First-principles data

formula; symmetry; theory; volume [Å³/atom]
HfTiSi3Se; Cmcm; r2SCAN; 16.7
tetragonal Mn6N7Ti2; P4/mmm; r2SCAN; 9.7
orthorhombic AuCo2PtTa3; Cmmm; r2SCAN; 15.6
Cs2Sc6Te9; P-62m; r2SCAN+rVV10; 33.3
orthorhombic Co2InTh2; Immm; r2SCAN; 21.8
triclinic Ag8AtIn8S7SbTe7; P1; HSEsol; 28.9
tetragonal CaOs2Si2; I4/mmm; r2SCAN; 17.0
rhombohedral B8Hg2Sc5; R-3m; r2SCAN; 12.4